Simulation summary

[r2SCAN, from the Fermi surface] NbTiO2 in R-3m, no. 166: mean plasma frequency = 3.12 eV
[DFT (r2SCAN)] Li3YB2O6 in P2_1/c, no. 14: formation energy = -2.79 eV/atom
[DFT (LDA)] CuTh2Te6 in Pm: volume = 29.5 Å³/atom
[DFT-PBEsol] Be2Li2O3 in C2/m, no. 12: density = 2.36 g/cm³
[r2SCAN+rVV10] Sr3Ge2N2 in P2_1/m, no. 11: formation energy = -0.85 eV/atom
[DFT (r2SCAN)] AlHgLi2 in F-43m, no. 216: formation energy = -0.32 eV/atom
[vdW-DF3-opt2] GeH in P6_3/mmc, no. 194: density = 2.88 g/cm³, energy above competing phases = 143 meV/atom
[phonons alone in r2SCAN, at 300 K] Rh2CaBaH6 in Fm-3m, no. 225: mean free path of electrons at 300 K in r2SCAN = 30.1 nm
[vdW-DF-cx] 3R-AlCuO2: net magnetic moment = 0.00 μB/atom
[DFT-PBE] KCeNi2Sb2 in P-3m1: density = 5.80 g/cm³, energy above competing phases = 84 meV/atom, cohesive energy = 3.88 eV/atom, states at Fermi level = 0.71 per eV per atom
[DFT (r2SCAN)] SnKAs3O6 in R3, no. 146: hole mass in the heaviest direction = 11.24 mₑ, holes' distance to the next band at their edge = 0.37 eV, electrons' least distance to the next band, among the states near their edge = 0.43 eV, holes' least distance to the next band, among the states near their edge = 0.24 eV, distance from the electrons' edge to the other spin's = 0.00 eV, distance from the holes' edge to the other spin's = 0.00 eV
[DFT (r2SCAN)] InHS2 in Pmn2_1, no. 31: volume = 19.9 Å³/atom
[r2SCAN+rVV10] ZnLiNaBr4 in Pna2_1, no. 33: volume = 29.0 Å³/atom
[HSE06, on the structure from r2SCAN, of the electrons alone, at long wavelengths] ScOF in Pca2_1, no. 29: birefringence in HSE06 = 0.161, refractive index in HSE06 = 1.821
[PBEsol with the coupling to phonons] YRhBi in F-43m: Sommerfeld coefficient γ = 10.66 mJ/(mol K²)
[DFT (r2SCAN)] Pd2HgZn in I4/mmm: volume = 15.8 Å³/atom
[r2SCAN+rVV10] PdCs2TeSe in Imm2, no. 44: net magnetic moment = 0.00 μB/atom
[r2SCAN+rVV10, from the optical spectrum] In3Sr in I4/mcm, no. 140: plasma energy of the free electrons = 5.51 eV
[r2SCAN+rVV10] Rb2O2 in Immm, no. 71: volume = 21.5 Å³/atom
[DFT (r2SCAN)] hexagonal K2SiF6: largest coupling of a longitudinal thickness vibration = 0.1 %, largest longitudinal piezoelectric strain coefficient = 0.7 pC/N, largest longitudinal piezoelectric stress coefficient = 0.04 C/m², largest transverse coefficient e31,f of a clamped film = 0.08 C/m², largest longitudinal piezoelectric voltage coefficient = 12.6 mV m/N, largest harvesting figure e31,f²/ε = 0.1 GPa
[AMSET (r2SCAN's bands fitted to HSE06's, with spin-orbit coupling)] SnIn2K2O6 in C2/m, no. 12: share of polar phonons in the pure crystal's scattering of holes at 300 K = 90 %
[DFT (r2SCAN)] HfPbF6 in Fm-3m, no. 225 (remark: without LO-TO splitting): highest zone-center phonon frequency = 624 cm-1
[DFT (r2SCAN)] heazlewoodite (Ni3S2): share of sunlight that a flat surface absorbs = 38 %, transmittance of daylight through a film 200 nm thick = 0.0 %, reflectance at 633 nm = 63 %, plasmonic quality −ε1/ε2 at 633 nm = 0.58, contrast of the reflectance between polarisations at 633 nm = 3 points
[a learned potential, harmonic, on a structure that the potential relaxed and DFT didn't] CaSrIBr3 in P2_1, no. 4: lowest optical phonon at Γ (negative if imaginary) by a learned potential = 31 cm⁻¹, highest phonon at Γ without the LO shift by a learned potential = 196 cm⁻¹, lowest phonon among the waves that double the cell (negative if imaginary) by a learned potential = 26 cm⁻¹, most imaginary phonon (negative, or 0 if there is none) by a learned potential = 0 cm⁻¹, top of the phonon spectrum by a learned potential = 234 cm⁻¹, mean phonon frequency by a learned potential = 104 cm⁻¹